Simulation summary

Task: estimate the ωB97M-V/SMD//B3LYP-D4 with no outer waters result for [Mg(C<sub>3</sub>H<sub>2</sub>O<sub>4</sub>)(H<sub>2</sub>O)<sub>4</sub>]⁰(aq) (octahedral, singlet, ligand bound by 2 carboxyl O; ligand, in any protonation state: malonate).
Answer: Mg charge in Knizia's intrinsic atomic orbital scheme 1.65 e, intrinsic atomic orbital charge on the malonate ligand -1.85 e, mean IAO partial charge on the H₂O ligands 0.05 e and IAO partial charge of the most positively charged hydrogen atom 0.433 e